First-principles data

bare W(100) slab, one impact of a neutral 15 eV He atom, incident along the normal, on a line that passes 0.77 Å from W at the top and 1.23 Å from W 1.5 Å below the top, slab at 0 K by r²SCAN molecular dynamics (remark: not checked against measurements; one trajectory, not a mean) → number of broken bonds remaining in the slab 0.00
rearranged form of amorphous Si3N4 with F and NH, one impact of a neutral 25 eV Ar atom, incident along the normal, aimed at a point 0.1 Å from the highest Si atom, on a line that passes 0.69 Å from F 0.6 Å above the top and 0.10 Å from Si 0.8 Å below the top, slab at 0 K by r²SCAN molecular dynamics (remark: not checked against measurements; one trajectory, not a mean; a learned potential made the glass) → number of the slab's bonds left broken (between the atoms that remain, after relaxing) 1, number of new bonds in the slab (between the atoms that remain, after relaxing) 1
MoS2 in the monolayer limit, one impact of a neutral 25 eV H atom, incident along the normal, aimed at a point 0.1 Å from the highest Mo atom, on a line that passes 1.77 Å from S at the top and 1.80 Å from S at the top, slab at 0 K by r²SCAN molecular dynamics (remark: not checked against measurements; one trajectory, not a mean) → number of broken bonds remaining in the slab 0.00
clean Si(100)-p(2×2) with buckled dimers, one impact of a neutral 25 eV Ar atom, incident along the normal, on a line that passes 1.79 Å from Si at the top and 0.84 Å from Si 1.4 Å below the top, slab at 0 K by r²SCAN molecular dynamics (remark: not checked against measurements; one trajectory, not a mean) → number of broken bonds remaining in the slab 0.00
bare Pt(111) slab, one impact of a neutral 14.3 eV Xe atom, angle to normal: 45°, impact parameters: 1.37 Å and 0.74 Å (two top-layer Pt atoms), slab temperature: 0 K by r²SCAN molecular dynamics (remark: not checked against measurements; one trajectory, not a mean) → number of broken bonds remaining in the slab 0.00
graphite (0001), one impact of a neutral 5 eV Ar atom, angle to normal: 60°, impact parameters: 1.79 Å and 1.37 Å (two top-layer C atoms), slab temperature: 0 K by r²SCAN molecular dynamics (remark: not checked against measurements; one trajectory, not a mean) → number of broken bonds remaining in the slab 0.00
bare monoclinic HfO2(-111), one impact of a neutral 50 eV Ar atom, incident along the normal, on a line that passes 0.83 Å from O 1.0 Å below the top and 1.46 Å from Hf 1.5 Å below the top, slab at 0 K by r²SCAN molecular dynamics (remark: not checked against measurements; one trajectory, not a mean) → number of the slab's bonds left broken (between the atoms that remain, after relaxing) 5, number of new bonds in the slab (between the atoms that remain, after relaxing) 4
rearranged form of amorphous SiO2 with F, one impact of a neutral 5 eV H atom, incident along the normal, on a line that passes 0.56 Å from F 1.4 Å below the top and 0.92 Å from Si 2.3 Å below the top, slab at 0 K by r²SCAN molecular dynamics (remark: not checked against measurements; one trajectory, not a mean; a learned potential made the glass) → number of broken bonds remaining in the slab 0.00
bare Mo(110) slab, one impact of a neutral 35 eV Ar atom, incident along the normal, on a line that passes 0.87 Å from Mo at the top and 0.84 Å from Mo 2.1 Å below the top, slab at 0 K by r²SCAN molecular dynamics (remark: not checked against measurements; one trajectory, not a mean) → number of broken bonds remaining in the slab 0.00